intermetallic Dy4CrGa12(111) surface (#229)
functional: RPBE
remark: on the Dy4Ga9 side of (111), next to Cr and Dy
barrier to splitting gaseous N2 in RPBE: 0.91 eV

GeIrTe (Pbca)
functional: r2SCAN meta-GGA
volume: 20.0 Å³ per atom

intermetallic La6CoPb2(331) surface (#225), without spin polarization
functional: r2SCAN meta-GGA
work function: 2.42 eV

CaU2O6 (P-3m1)
functional: r2SCAN meta-GGA
density: 8.64 g/cm³
energy above competing phases: 14 meV/atom
cohesive energy: 6.90 eV/atom

Bi4As2S3(01-13) surface (#164), against: CdTe
functional: r2SCAN+rVV10
semilocal ionisation energy: 4.84 eV
semilocal electron affinity: 4.10 eV

magnesium cadmium zinc sulfide Mg2CdZn2S5 (#8)
functional: DD-r2SCANH with spin-orbit coupling
calculated band gap: 4.09 eV

calcium gallium tin oxide Ca3Ga2Sn3O12 (#142)
functional: r2SCAN meta-GGA
density: 5.22 g/cm³
energy above competing phases: 10 meV/atom
cohesive energy: 5.19 eV/atom

thallium zinc fluoride Tl4Zn3F10 (#139)
functional: r2SCAN+rVV10
formation energy: -2.32 eV per atom